At the rev-vdW-DF2 level, C2H2* → 2 CH* on Mo(110) shows a C–C separation in the transition state of the bond undergoing scission of 2.02 angstrom, a magnitude of the imaginary vibrational wavenumber at the saddle point, slab kept rigid of 446 cm^-1, a net charge on the adsorbate at the saddle point (Bader partitioning) of -1.48 e and a ΔZPE‡ (forward) of -0.09 eV.

At the rev-vdW-DF2 level, decomposition of adsorbed CF3C(O)2CHC(CF3)O to adsorbed CHC(CF3)O and adsorbed CF3C(O)O on the Ru(0001) surface shows a C–C separation in the transition state of the bond undergoing scission of 1.98 angstrom, a magnitude of the imaginary vibrational wavenumber at the saddle point, slab kept rigid of 413 cm^-1, a net charge on the adsorbate at the saddle point (Bader partitioning) of -1.40 e and a ΔZPE‡ (forward) of -0.03 eV.

According to rev-vdW-DF2, ring-opening reaction of cyclo[C(C)CCHCHCH]* to adsorbed CCHCHCHCC over Ir(211) has a C–C separation in the transition state of the bond undergoing scission of 2.03 angstrom, a magnitude of the imaginary vibrational wavenumber at the saddle point, slab kept rigid of 439 cm^-1, a net charge on the adsorbate at the saddle point (Bader partitioning) of -0.79 e and a ΔZPE‡ (forward) of -0.12 eV.

According to rev-vdW-DF2, the surface reaction CCHCHCCHC_ads → CCHCHC_ads + CHC_ads on Rh(111) with a N precoverage of 4.0 × 10¹⁴ atoms/cm² (slab area 1.01 × 10⁻¹⁴ cm² per cell) has a C–C separation in the transition state of the bond undergoing scission of 2.10 angstrom, a magnitude of the imaginary vibrational wavenumber at the saddle point, slab kept rigid of 347 cm^-1, a net charge on the adsorbate at the saddle point (Bader partitioning) of -0.73 e and a ΔZPE‡ (forward) of -0.10 eV.